Simulation summary

Q: What does r²SCAN, for the best-conducting or the mean polarisation give for Nb4AlC3 in P63/mmc (remark: above a zero of ε1 at 0.87 eV that is too damped to count)?
A: The first plasmon energy E_p (best-conducting or mean polarisation) is 22.31 eV.

Task: estimate the r²SCAN, for the best-conducting or the mean polarisation result for AlLuB4 in Pbam, No. 55 (remark: above a zero of ε1 at 3.89 eV that is too damped to count).
Answer: first plasmon energy E_p (best-conducting or mean polarisation) 19.78 eV

Task: estimate the r²SCAN, for the best-conducting or the mean polarisation result for PdMoTi2 in P4/mmm, No. 123 (remark: above a zero of ε1 at 1.25 eV that is too damped to count).
Answer: first plasmon energy E_p (best-conducting or mean polarisation) 11.16 eV

Task: estimate the r²SCAN+D4, for the best-conducting or the mean polarisation result for BiY4Te3 in R-3m, No. 166.
Answer: first plasmon energy E_p (best-conducting or mean polarisation) 1.59 eV